Mg3Bi (Pm-3m, no. 221) by DFT (r2SCAN) -> Bi 6s PDOS per atom integrated over occupied states 1.9, occupied Bi 6s band center relative to the Fermi level -11.68 eV, Bi 6p PDOS per atom integrated over occupied states 4.6, occupied Bi 6p band center relative to the Fermi level -3.50 eV
C8H14AgNO5S (P-1) by r2SCAN+rVV10 -> Ag 4d PDOS per atom integrated over occupied states 9.9, silver 4d band centre (filled states only, valence band top at zero) -2.07 eV, C 2p PDOS per atom integrated over occupied states 2.9, carbon 2p band centre (filled states only, valence band top at zero) -5.12 eV, O 2p PDOS per atom integrated over occupied states 4.9, oxygen 2p band centre (filled states only, valence band top at zero) -4.50 eV
BaSrZrO4 (I4mm) by DFT (r2SCAN) -> Ba 5p PDOS per atom integrated over occupied states 5.9, barium 5p band centre (filled states only, valence band top at zero) -10.45 eV, Zr 4d PDOS per atom integrated over occupied states 1.9, zirconium 4d band centre (filled states only, valence band top at zero) -2.69 eV, O 2p PDOS per atom integrated over occupied states 5.2, oxygen 2p band centre (filled states only, valence band top at zero) -1.43 eV
Ag3GaAl2 (P21/m, no. 11) by DFT (r2SCAN) -> Al 3p PDOS per atom integrated over occupied states 2.3, occupied Al 3p band center relative to the Fermi level -4.20 eV
Hf4Ni7Ge6 (Im-3m) by DFT (r2SCAN) -> Ge 4p PDOS per atom integrated over occupied states 3.1, occupied Ge 4p band center relative to the Fermi level -4.11 eV
La2BiAsO6 (Cmc21, no. 36) by DFT (r2SCAN) -> O 2p PDOS per atom integrated over occupied states 4.9, oxygen 2p band centre (filled states only, valence band top at zero) -2.69 eV
ZrNbCu (P4/nmm) by DFT (r2SCAN) -> Zr 4d PDOS per atom integrated over occupied states 3.1, occupied Zr 4d band center relative to the Fermi level -1.90 eV, Nb 4d PDOS per atom integrated over occupied states 4.3, occupied Nb 4d band center relative to the Fermi level -1.61 eV, Cu 3d PDOS per atom integrated over occupied states 9.7, occupied Cu 3d band center relative to the Fermi level -3.33 eV
neodymium metaphosphate (NdP3O9) (C2221, no. 20) by DFT (r2SCAN) -> Nd 5d PDOS per atom integrated over occupied states 1.1, neodymium 5d band centre (filled states only, valence band top at zero) -3.69 eV, P 3p PDOS per atom integrated over occupied states 1.1, phosphorus 3p band centre (filled states only, valence band top at zero) -5.87 eV, O 2p PDOS per atom integrated over occupied states 5.0, oxygen 2p band centre (filled states only, valence band top at zero) -2.98 eV
Li2Au2GaGe (P-6m2, no. 187) by DFT (r2SCAN) -> Ge 4s PDOS per atom integrated over occupied states 1.6, occupied Ge 4s band center relative to the Fermi level -8.65 eV, Ge 4p PDOS per atom integrated over occupied states 3.2, occupied Ge 4p band center relative to the Fermi level -3.49 eV
Nb6Zn6N (Fd-3m, no. 227) by DFT (r2SCAN) -> Nb 4d PDOS per atom integrated over occupied states 4.4, occupied Nb 4d band center relative to the Fermi level -2.17 eV, Zn 3d PDOS per atom integrated over occupied states 9.9, occupied Zn 3d band center relative to the Fermi level -7.64 eV, N 2p PDOS per atom integrated over occupied states 4.0, occupied N 2p band center relative to the Fermi level -5.79 eV
cadmium hexafluorozirconate (CdZrF6) (Fm-3m, no. 225) by DFT (r2SCAN) -> Cd 4d PDOS per atom integrated over occupied states 9.9, cadmium 4d band centre (filled states only, valence band top at zero) -3.93 eV, Zr 4d PDOS per atom integrated over occupied states 1.5, zirconium 4d band centre (filled states only, valence band top at zero) -2.25 eV, F 2p PDOS per atom integrated over occupied states 5.6, fluorine 2p band centre (filled states only, valence band top at zero) -1.33 eV
ZrTi2Ni3PdAs4 (Pm, no. 6) by DFT (r2SCAN) -> Pd 4d PDOS per atom integrated over occupied states 9.1, occupied Pd 4d band center relative to the Fermi level -3.99 eV, As 4s PDOS per atom integrated over occupied states 1.6, occupied As 4s band center relative to the Fermi level -12.26 eV, As 4p PDOS per atom integrated over occupied states 3.8, occupied As 4p band center relative to the Fermi level -4.42 eV
ordered Sr0.5Ca0.5Si (Pmc21, no. 26) by DFT (r2SCAN) -> Si 3p PDOS per atom integrated over occupied states 3.6, occupied Si 3p band center relative to the Fermi level -2.73 eV
Y3Sc2Ag3 (Immm) by DFT (r2SCAN) -> Y 4d PDOS per atom integrated over occupied states 2.2, occupied Y 4d band center relative to the Fermi level -1.72 eV, Sc 3d PDOS per atom integrated over occupied states 1.8, occupied Sc 3d band center relative to the Fermi level -0.85 eV, Ag 4d PDOS per atom integrated over occupied states 9.7, occupied Ag 4d band center relative to the Fermi level -5.30 eV
Ti2Nb (P21/m, no. 11) by DFT (r2SCAN) -> Ti 3d PDOS per atom integrated over occupied states 2.9, occupied Ti 3d band center relative to the Fermi level -1.26 eV, Nb 4d PDOS per atom integrated over occupied states 4.5, occupied Nb 4d band center relative to the Fermi level -1.65 eV
Ti6Al2C (Fm-3m, no. 225) by DFT (r2SCAN) -> Ti 3d PDOS per atom integrated over occupied states 2.9, occupied Ti 3d band center relative to the Fermi level -1.67 eV, Al 3p PDOS per atom integrated over occupied states 2.7, occupied Al 3p band center relative to the Fermi level -2.37 eV, C 2p PDOS per atom integrated over occupied states 3.4, occupied C 2p band center relative to the Fermi level -3.76 eV
Rb5UO6 (C2/m, no. 12) by DFT (r2SCAN) -> Rb 4p PDOS per atom integrated over occupied states 5.9, rubidium 4p band centre (filled states only, valence band top at zero) -10.01 eV, U 6d PDOS per atom integrated over occupied states 1.8, uranium 6d band centre (filled states only, valence band top at zero) -2.55 eV, U 5f PDOS per atom integrated over occupied states 2.5, uranium 5f band centre (filled states only, valence band top at zero) -1.53 eV
CsTl2F7 (Cmmm, no. 65) by DFT (r2SCAN) -> Cs 5p PDOS per atom integrated over occupied states 5.9, cesium 5p band centre (filled states only, valence band top at zero) -3.89 eV, Tl 6s PDOS per atom integrated over occupied states 0.6, thallium 6s band centre (filled states only, valence band top at zero) -4.45 eV, Tl 6p PDOS per atom integrated over occupied states 0.5, thallium 6p band centre (filled states only, valence band top at zero) -2.32 eV
TiMoSi4 (C2/m) by DFT (r2SCAN) -> Ti 3d PDOS per atom integrated over occupied states 3.2, occupied Ti 3d band center relative to the Fermi level -1.69 eV, Mo 4d PDOS per atom integrated over occupied states 5.6, occupied Mo 4d band center relative to the Fermi level -2.66 eV, Si 3p PDOS per atom integrated over occupied states 2.7, occupied Si 3p band center relative to the Fermi level -4.03 eV
Mg6Ni2Ag (Immm, no. 71) by DFT (r2SCAN) -> Ni 3d PDOS per atom integrated over occupied states 9.2, occupied Ni 3d band center relative to the Fermi level -1.70 eV, Ag 4d PDOS per atom integrated over occupied states 9.9, occupied Ag 4d band center relative to the Fermi level -5.43 eV
BiRh2O5 (Pnma, no. 62) by DFT (r2SCAN) -> Bi 6s PDOS per atom integrated over occupied states 1.7, occupied Bi 6s band center relative to the Fermi level -9.01 eV, Bi 6p PDOS per atom integrated over occupied states 1.2, occupied Bi 6p band center relative to the Fermi level -4.92 eV, Rh 4d PDOS per atom integrated over occupied states 7.2, occupied Rh 4d band center relative to the Fermi level -2.91 eV
YAgHgCd (F-43m, no. 216) by DFT (r2SCAN) -> Y 4d PDOS per atom integrated over occupied states 2.8, occupied Y 4d band center relative to the Fermi level -2.06 eV, Ag 4d PDOS per atom integrated over occupied states 9.8, occupied Ag 4d band center relative to the Fermi level -5.03 eV, Hg 5d PDOS per atom integrated over occupied states 9.9, occupied Hg 5d band center relative to the Fermi level -7.77 eV
C8H18N4O4 (P21/c, no. 14) by r2SCAN+rVV10 -> C 2p PDOS per atom integrated over occupied states 3.0, carbon 2p band centre (filled states only, valence band top at zero) -5.02 eV, H 1s PDOS per atom integrated over occupied states 0.7, hydrogen 1s band centre (filled states only, valence band top at zero) -5.09 eV, O 2p PDOS per atom integrated over occupied states 4.2, oxygen 2p band centre (filled states only, valence band top at zero) -4.01 eV
Th3Tl5 (Cmcm, no. 63) by DFT (r2SCAN) -> Tl 6p PDOS per atom integrated over occupied states 1.9, occupied Tl 6p band center relative to the Fermi level -2.36 eV
ordered BaHg0.5Zn0.5OSe (P3m1, no. 156) by DFT (r2SCAN) -> O 2p PDOS per atom integrated over occupied states 5.4, oxygen 2p band centre (filled states only, valence band top at zero) -1.60 eV, Se 4p PDOS per atom integrated over occupied states 5.2, selenium 4p band centre (filled states only, valence band top at zero) -1.92 eV
GaSn3 (Cmcm) by DFT (r2SCAN) -> Sn 5p PDOS per atom integrated over occupied states 2.3, occupied Sn 5p band center relative to the Fermi level -3.11 eV
Sr2Pd4InGa3 (P-4m2) by DFT (r2SCAN) -> Ga 4s PDOS per atom integrated over occupied states 1.3, occupied Ga 4s band center relative to the Fermi level -6.42 eV, Ga 4p PDOS per atom integrated over occupied states 2.3, occupied Ga 4p band center relative to the Fermi level -2.63 eV
PbBi2TeO8 (Cmmm, no. 65) by DFT (r2SCAN) -> O 2p PDOS per atom integrated over occupied states 5.0, oxygen 2p band centre (filled states only, valence band top at zero) -3.45 eV
Y5SiS4 (I4/m, no. 87) by DFT (r2SCAN) -> Y 4d PDOS per atom integrated over occupied states 2.1, Si 3p PDOS per atom integrated over occupied states 3.2, occupied Si 3p band center relative to the Fermi level -2.26 eV, S 3p PDOS per atom integrated over occupied states 4.7, occupied S 3p band center relative to the Fermi level -5.31 eV
C7H10CoN2O11 (P-1, no. 2) by r2SCAN+U+rVV10 -> N 2p PDOS per atom integrated over occupied states 1.8, nitrogen 2p band centre (filled states only, valence band top at zero) -8.41 eV, H 1s PDOS per atom integrated over occupied states 0.4, hydrogen 1s band centre (filled states only, valence band top at zero) -7.50 eV, Co 3d PDOS per atom integrated over occupied states 7.2, cobalt 3d band centre (filled states only, valence band top at zero) -2.22 eV
KLiGaI3 (P21/m, no. 11) by r2SCAN+rVV10 -> K 3p PDOS per atom integrated over occupied states 6.0, potassium 3p band centre (filled states only, valence band top at zero) -13.60 eV, Ga 4s PDOS per atom integrated over occupied states 2.0, gallium 4s band centre (filled states only, valence band top at zero) -3.22 eV, Ga 4p PDOS per atom integrated over occupied states 1.1, I 5p PDOS per atom integrated over occupied states 5.5
C13H9ClCu2N4 (P-1) by r2SCAN+rVV10 -> H 1s PDOS per atom integrated over occupied states 0.6, hydrogen 1s band centre (filled states only, valence band top at zero) -7.00 eV, Cl 3p PDOS per atom integrated over occupied states 5.7, chlorine 3p band centre (filled states only, valence band top at zero) -3.23 eV